First-principles data

Within r²SCAN+rVV10, a P-6m2 WC(10-11)/C2/c Y$_{2}$SiO$_{5}$(20-1) junction, fit 2 (remark: this method failed a lab check: work of separation) is found to have a work of separation W$_{sep}$ of 1.51 J/m^2.

Within r²SCAN+rVV10, P63/mmc Hf3Al3C5(0001) on C2/m Nb6C5(021) is found to have a work of separation W$_{sep}$ of 3.08 J/m^2, a d$_{min}$ (film–substrate) of 1.99 angstrom and a Φ(film) − Φ(substrate) of 0.622 eV.